Computed values

PBEsol predicts that the (110) surface of Y5SnS4 [I4/m] (12.5 Å film) has a work function φ of 2.39 eV.

N12 predicts that a slab model of the (001) surface of Cr₂Rh₅ (about 10 Å thick ({11-23} on the underlying hexagonal axes), with Ni for the outermost Rh) has a work function φ of 4.08 eV.

HSE12 gives a slab model of the (10-10) surface of Y₃PtZn₃Si₂ (about 12 Å thick (on the ordered crystal's own axes), with Lu for the outermost Y) a work function φ of 3.21 eV.

PBEsol predicts that a slab model of the (100) surface of MgAg₂Cu (about 10 Å thick ({110} on the underlying tetragonal axes), with Cd for the outermost Ag) has a work function φ of 4.06 eV.

r²SCAN predicts that the (100) surface of In4SbTe3 [I4/mmm] (9.2 Å film) has a work function φ of 4.38 eV.

r²SCAN gives LaPdGaAl(11-20) surface [R3m, No. 160] (4.2 Å film) a work function φ of 3.75 eV.

r²SCAN gives BaY₂S₃(10-10) surface [P-3m1, No. 164] (3.4 Å film) a work function φ of 3.74 eV.

r2SCAN+rVV10 predicts that a 2D sheet of HfVS₂Te₂ has a work function φ of 5.41 eV.

LDA gives Ni substituting for Rh in a sheet of RhSbS3 (1 in 8) a work function φ of 5.24 eV.

r²SCAN gives a (0001) film of HfSi2 (about 11 Å thick, with V for the outermost Hf) (remark: doubtful) a work function φ of 4.00 eV.

HSE06 gives Hf₂PtSi₂(100) surface [P4/mbm, No. 127] (9.5 Å film) a work function φ of 3.58 eV.

PBEsol predicts that B₃N₂As(100) surface [I-4m2, No. 119] (7.1 Å film) (remark: doubtful) has a work function φ of 4.03 eV.

PBEsol predicts that the (11-20) surface of Ni2In2Bi [P3m1] (6.6 Å film) has a work function φ of 4.33 eV.

PBEsol predicts that the (110) surface of TaRuFeAl [F-43m] (12.7 Å film) has a work function φ of 4.67 eV.

HSE12s gives a slab model of the (001) surface of Y₂Sb (about 8 Å thick) a work function φ of 2.36 eV.

PBEsol predicts that CaCoGa₄(001) surface [Pmma, No. 51] (20.3 Å film) has a work function φ of 3.24 eV.

PBEsol gives the (010) surface of WMo2Ge6 [Immm] (12.3 Å film) a work function φ of 4.47 eV.

r2SCAN+D3(BJ) predicts that a sheet of PdNb2S6 [C2/m] (1 layer) has a work function φ of 5.73 eV.

LDA gives MoPt(110) surface [Pmma, No. 51] (7.0 Å film) a work function φ of 4.93 eV.

r²SCAN predicts that CoNi₃(100) surface [Imm2, No. 44] (4.9 Å film) has a work function φ of 4.35 eV.

r²SCAN predicts that the (100) surface of CrAs2 [C2/m] (11.5 Å film) (remark: doubtful) has a work function φ of 4.68 eV.

HSE06 predicts that PtAl₃(100) surface [Pnma, No. 62] (6.8 Å film) has a work function φ of 4.01 eV.

LDA predicts that the (100) surface of CoPt3Ni2 [C2/m] (19.4 Å film) has a work function φ of 5.43 eV.

HSE06 gives the (001) surface of Ba4InO [I41/a] (4.5 Å film) a work function φ of 2.18 eV.

EV93 gives Au₆Ag₂Ge(010) surface [Cmmm, No. 65] (21.1 Å film) a work function φ of 4.19 eV.

HSE06 gives Nb₆WPt(100) surface [I4/mmm, No. 139] (4.6 Å film) a work function φ of 4.33 eV.

HSE06 gives MgLaPd₄In₂(11-20) surface [R-3m, No. 166] (11.3 Å film) a work function φ of 3.88 eV.

HSE06 predicts that Cu₂InSn(001) surface [Pmmn, No. 59] (14.2 Å film) has a work function φ of 3.83 eV.

PBEsol predicts that CaSn₂Bi₂(10-11) surface [R-3m, No. 166] (11.6 Å film) has a work function φ of 4.25 eV.

HSE06 predicts that HfZr₄Ag(110) surface [P4/mmm, No. 123] (4.4 Å film) has a work function φ of 3.88 eV.

GAM gives a slab model of the (100) surface of Cu₅Zn₂Al (about 7 Å thick ({110} on the underlying tetragonal axes), with Ga for the outermost Al) a work function φ of 4.15 eV.

PBEsol predicts that Ca₆ZnGa(100) surface [I4/mmm, No. 139] (7.8 Å film) has a work function φ of 2.99 eV.